{"compound": "D019 MoIr3", "method": "HSEsol", "DOS within ~0.4 eV of E_F [states/eV per atom]": 0.492}
{"compound": "Ba5 Mg1 Sr4", "space_group": "No. 123", "system": "(101) face, 17.2 Å film", "method": "BEEF-vdW", "calculated band-gap energy [eV]": 0.00}
{"compound": "Al4 Mo1", "space_group": "No. 8", "method": "DFT (r2SCAN)", "formation energy from the elements [eV per atom]": -0.26}
{"compound": "Mg1 Mo1 Zr2", "space_group": "No. 123", "method": "DFT (r2SCAN)", "lattice parameter along the a axis [Å]": 3.438, "unit-cell parameter c [Å]": 6.983}
{"compound": "Ca2 Zn3", "space_group": "No. 71", "system": "(100) face, 6.6 Å film", "method": "BEEF-vdW", "remark": "doubtful: it includes the strain energy of another functional's geometry", "surface energy per unit area [J m⁻²]": 0.74}
{"compound": "Co1 Ni1 Ta2 Ti4", "space_group": "No. 123", "method": "vdW-DF2", "remark": "doubtful: it includes the strain energy of another functional's geometry", "energy of mixing ΔE_mix (reference states: Ti2TaNi and Ti2TaCo, both in space group P4/mmm) [meV atom⁻¹]": -1.124}
{"compound": "Ta5Fe", "space_group": "P4/mmm", "system": "(101) surface, 12.1 Å film", "method": "DFT (r2SCAN)", "DOS within ~0.2 eV of E_F [states/eV per atom]": 0.901, "DOS spin polarization near E_F [%]": -2.70, "maximum site-projected spin moment [Bohr magnetons]": 1.837}
{"compound": "F2 I2 O6 Sn1", "space_group": "No. 4", "system": "V_{F}⁰ (site 2 of 2), 44-atom cell, from the pure elements", "method": "vdW-DF-cx", "remark": "doubtful: it includes the strain energy of another functional's geometry", "formation energy [eV]": 4.11}
{"compound": "Al3 Cu1", "space_group": "No. 164", "system": "Si_{Al} (site 3 of 7), 2.08% Si", "method": "DFT (r2SCAN)", "lattice parameter along the a axis [Å]": 2.798, "unit-cell parameter c [Å]": 34.52, "average distance from the dopant site to its 12 nearest neighbors [Å]": 2.801, "volumetric strain based on volume per atom [%]": -0.227}
{"compound": "As1 Ga2 Sb1", "space_group": "No. 31", "system": "(100) face, 10.4 Å film", "method": "DFT-PBEsol", "surface energy per unit area [J m⁻²]": 0.58}
{"compound": "ZrPdSi", "space_group": "P-62m", "system": "(10-10) surface, 11.4 Å film", "method": "r²SCAN+SOC", "work function Φ [eV]": 3.19}
{"compound": "KTlCl2", "space_group": "R3m", "system": "Eu substituting for K, 1 in 7", "method": "hybrid DFT (HSE06)", "calculated largest eigenvalue gap in the neighborhood of the Fermi level [eV]": 2.231, "calculated HOMO-LUMO gap [eV]": 0.965, "total spin magnetic moment of the cell [Bohr magnetons]": 8, "maximum site-projected spin moment [Bohr magnetons]": 6.923}
{"compound": "Br2 I1 Ti1", "space_group": "No. 63", "system": "Sn_{Ti}, 1 in 8", "method": "r²SCAN+rVV10", "remark": "doubtful: the cells may be in different spin or electronic states, so their differences needn't come from the stated change", "DOS within ~0.4 eV of E_F [states/eV per atom]": 0.292, "DOS spin polarization near E_F [%]": 48.74, "total spin magnetic moment of the cell [Bohr magnetons]": 2.023, "maximum site-projected spin moment [Bohr magnetons]": 0.960}
{"compound": "Mg14 Ni1 Sn1", "space_group": "No. 187", "system": "B_{i}⁰, 32-atom cell, from the pure elements", "method": "rMS-RPBEl", "remark": "doubtful: it includes the strain energy of another functional's geometry", "formation energy [eV]": 1.09}
{"compound": "Ga2I3", "space_group": "P21/c", "system": "(100) surface, 12.8 Å film", "method": "BEEF-vdW", "E_vac − E_VBM [eV]": 5.86}
{"compound": "As1 Ba1 O6 V1", "space_group": "No. 149", "system": "As_{i}⁰, 27-atom cell, from the pure elements", "method": "hybrid DFT (HSE06)", "remark": "doubtful: it includes the strain energy of another functional's geometry", "formation energy [eV]": 0.13}